DFT results

At the rev-vdW-DF2 level, Al(iPr-amd)I2 adsorbed on Al/Co-terminated CoAl(110) (iPr-amd: N,N'-diisopropylacetamidinate) (remark: an adsorbate has partly split) shows a shortest bond from adsorbate Al to surface Co of 2.42 Å, a shortest bond from adsorbate Al to surface Al of 2.88 Å, a shortest bond from adsorbate I to surface Co of 2.55 Å, a shortest bond from adsorbate I to surface Al of 3.03 Å, a Al-C bond length within the adsorbate of 2.36 Å and a longest C-C bond length within the adsorbate of 1.53 Å.